First-principles data

rev-vdW-DF2 gives Ti(CH3CH(CH2)CH3)Cl3 adsorbed on Al-terminated γ-TiAl(110) a shortest Ti-Ti bond length at the adsorbate/surface interface of 2.74 Å, a minimum adsorbate–surface Ti–Al distance of 2.75 Å, a minimum adsorbate–surface C–Al distance of 2.18 Å, a minimum adsorbate–surface Cl–Al distance of 2.33 Å, a length of the Ti–C bond in the adsorbed state of 2.38 Å and a d_max(C-C) within the adsorbate of 1.55 Å.

rev-vdW-DF2 predicts that Ti(CH3)2Cp2 adsorbed on Si-terminated C54-TiSi2(111) precovered with 17.6 Ti per nm² (1.82 nm² cell) (remark: the program warned about an electronic state; it may split as it lands) has a shortest Ti-Ti bond length at the adsorbate/surface interface of 3.15 Å, a minimum adsorbate–surface C–Ti distance of 2.18 Å, a minimum adsorbate–surface H–Ti distance of 1.98 Å, a maximum Ti–C bond distance in the adsorbate of 2.55 Å, a maximum C–H bond distance in the adsorbate of 1.20 Å and a d_max(C-C) within the adsorbate of 1.53 Å.

rev-vdW-DF2 predicts that TiCpNCl3 adsorbed on N/Ti-terminated TiN(100) has a shortest Ti-Ti bond length at the adsorbate/surface interface of 3.19 Å, a minimum adsorbate–surface Cl–Ti distance of 2.47 Å, a minimum adsorbate–surface N–Ti distance of 1.81 Å, a maximum Ti–C bond distance in the adsorbate of 2.48 Å, a d_max(C-C) within the adsorbate of 1.42 Å and a maximum Ti–Cl bond distance in the adsorbate of 2.66 Å.

rev-vdW-DF2 gives Ti(N(CH3)2) adsorbed on Si/Ti-terminated Ti5Si3(0001) (remark: the program warned about an electronic state) a shortest Ti-Ti bond length at the adsorbate/surface interface of 2.55 Å, a minimum adsorbate–surface Ti–Si distance of 2.56 Å, a minimum adsorbate–surface N–Ti distance of 2.19 Å, a minimum adsorbate–surface C–Ti distance of 2.51 Å, a minimum adsorbate–surface H–Ti distance of 2.02 Å and a length of the Ti–N bond in the adsorbed state of 2.10 Å.